crystal, symmetry, system, method, remark, result, expt.
SnPb₇S₄Se₄, Cmmm, -0.5% biaxial strain in the (100) plane, PBEsol, -, volume 27 Å³ per atom, -
SnSSe, -, sheet, PBEsol+SOC, -, electron affinity (EA) 5.3 eV, -
CrBiMoSb3, Pm, -, PBEsol, -, net magnetic moment μ 0.5 Bohr magnetons per atom, -
ZrFe₂SrO₆, P4/mmm, at 3 GPa, LDA, -, density of electronic states g(E) within roughly 0.2 eV on either side of the Fermi level 0.557 states/eV per atom; spin polarisation near the Fermi level -58.30 %; maximum local spin moment 1.376 Bohr magnetons, -
InSc₄BP₆, P3m1, -, r²SCAN, -, volume 23 Å³ per atom, -
CrPt2CoO4, P-1, +0.8% biaxial strain in the (010) plane, PBEsol, -, "density of electronic states g(E) within roughly 0.4 eV on either side of the Fermi level 0.279 states/eV per atom; maximum local spin moment 2.167 Bohr magnetons; average in-plane normal stress (+ tensile, − compressive) 3.386 GPa", -
MoTi₃Si₃Ge, Pm, -, PBEsol, -, density of electronic states g(E) within roughly 0.2 eV on either side of the Fermi level 0.582 states/eV per atom, -
Ga2Al3P5, Imm2, -, PBEsol, -, length of lattice vector a 3.863 Å; lattice constant b 19.30 Å; c 5.454 Å; calculated density 3.064 g/cm^3; mean nearest-neighbour distance 2.362 Å, -
In5GaN6, P3m1, "-3% uniaxial strain along [11-20], other dimensions held", PBEsol, -, elastic strain energy 9.703 meV atom⁻¹; σ_uniaxial (tensile > 0) -6.930 GPa, -
GaScO₃, C2/m, +2.25% shear strain between [001] and [010], PBEsol, -, elastic strain energy 1.099 meV atom⁻¹; shearing stress 1.320 GPa, -
ordered Cd₀.₅Zn₀.₅O, P3m1, -, r2SCAN+rVV10, without LO-TO splitting, highest optical phonon frequency at Γ 558 cm-1, -
Co₃Ti₃Ge₂Si, P6̄2m, -, SCAN, "doubtful: the average over energy may be far from the value at the Fermi level itself, and can even change the other way", density of electronic states g(E) within roughly 0.2 eV on either side of the Fermi level 0.622 states/eV per atom, -
MoSeTe, P6̄m2, -, PBE+D3(BJ), -, hole effective mass (harmonic mean over directions) 0.787 m_e, -
Al₂NAs, Pm, on the lattice of Ga2NAs, r²SCAN, -, density of electronic states g(E) within roughly 0.4 eV on either side of the Fermi level 0.035 states/eV per atom, -
Zr4MgGeC2, P-6m2, -, PBEsol, -, volume 17 Å³ per atom, -
B2 FeCo, Pm3̄m, -3% uniaxial strain along [110], PBE, -, density of electronic states g(E) within roughly 0.2 eV on either side of the Fermi level 0.726 states/eV per atom; mean magnitude of the group velocity on the Fermi surface 3.428 10⁵ m/s; spin polarisation near the Fermi level -62.65 %; maximum local spin moment 2.746 Bohr magnetons; elastic strain energy 7.724 meV atom⁻¹; σ_uniaxial (tensile > 0) -6.802 GPa, "unstrained FeCo (ordered CsCl type, Pm-3m): ordered moment 3.05 μB (for Fe, approximate)"
SnCd₂Se₂Te, Imm2, -, PET-OMat-S (machine-learned potential), without LO-TO splitting, highest optical phonon frequency at Γ 122 cm-1, -
SnSiSe4, Cmmm, -, PBEsol, doubtful: it includes the strain energy of another functional's geometry, formation energy from the elements -0.1 eV per atom, -
Sn₃MgO₄, P4mm, -, vdW-DF-cx, doubtful: it includes the strain energy of another functional's geometry, formation energy from the elements -1.7 eV per atom, -
Ti4C3N, Pm-3m, -0.8% biaxial strain in the (001) plane, PET-MAD-S 1.6 (machine-learned potential), -, volume 10 Å³ per atom, -
FeAl₃Co₄, P4/mmm, P4/mmm order with 33% unlike pairs, LDA, doubtful: it includes the strain energy of another functional's geometry, energy difference ΔE with respect to the Im3̄m ordered configuration 11.74 meV atom⁻¹, -
AlCuRu, F4̄3m, -, r²SCAN, -, volume 16 Å³ per atom, -
Mg₂PBr, P3m1, -2.4% biaxial strain in the (0001) plane, PBE, -, length of lattice vector a 3.891 Å; c 6.875 Å; calculated density 2.939 g/cm^3; mean nearest-neighbour distance 2.558 Å; d_min(P–first shell) 2.503 Å; maximum first-shell bond length around phosphorus 2.598 Å, -
BiGaN2, P4/mmm, -, PBE, -, density of electronic states g(E) within roughly 0.2 eV on either side of the Fermi level 0.262 states/eV per atom; mean magnitude of the group velocity on the Fermi surface 7.723 10⁵ m/s, -